DFT results

In3Co3Pd2 (P-62m) by AM05 (remark: doubtful: it includes the strain energy of another functional's geometry) -> formation energy 0.09 eV/atom